hexagonal NaMg$_2$Hf$_2$Ta (space group P$\bar{6}$m2, No. 187) | DFT (r2SCAN) | ΔH$_f$ 0.16 eV atom⁻¹
tetragonal TaMo$_2$O$_6$ (space group P4$_2$/mnm, No. 136) | DFT (r2SCAN) | ΔH$_f$ -2.38 eV atom⁻¹
Cu2PoO4 (space group I41/a) | r²SCAN+U | ΔH$_f$ -0.97 eV atom⁻¹
AlVO4 (space group P-1) | r²SCAN+U | ΔH$_f$ -2.79 eV atom⁻¹
HgS3 (space group C2) | r²SCAN+rVV10 | ΔH$_f$ -0.06 eV atom⁻¹
monoclinic BaFe$_7$Sc$_{15}$InS$_{32}$ (space group Cm, No. 8) | DFT (r2SCAN) | ΔH$_f$ -1.68 eV atom⁻¹
monoclinic Lu$_{12}$Zr$_{11}$PO$_{41}$N (space group Cm, No. 8) | DFT (r2SCAN) | ΔH$_f$ -3.58 eV atom⁻¹
tetragonal LiFe$_7$Co$_{16}$Sn$_7$P (space group I4mm, No. 107) | DFT (r2SCAN) | ΔH$_f$ -0.08 eV atom⁻¹
Co3Ni2Pt (space group C2) | DFT (r2SCAN) | ΔH$_f$ -0.04 eV atom⁻¹
trigonal SrMg$_2$N$_2$ (space group P$\bar{3}$m1, No. 164) | SCAN | ΔH$_f$ -0.90 eV atom⁻¹
tetragonal ordered MgHf$_{0.5}$Ti$_{0.5}$N$_2$ (space group I$\bar{4}$m2, No. 119) | DFT (r2SCAN) | ΔH$_f$ -1.58 eV atom⁻¹
cubic HfAuGa (space group F$\bar{4}$3m, No. 216) | PBE0 | ΔH$_f$ -0.56 eV atom⁻¹